Computed values

| Compound | System | Theory | Remark | Bond length S-O [Å] | Height above the adsorbate-free surface's top heavy atom [Å] |
|---|---|---|---|---|---|
| bare TiN(100) surface | S atom (bonded to O) of intact adsorbed SOCl2, θ = 0.86 nm⁻² | r²SCAN+rVV10 | partly dissociated, with a bond stretched by over 18%; at best metastable, as a reacted form is lower | 1.55 | 2.8 |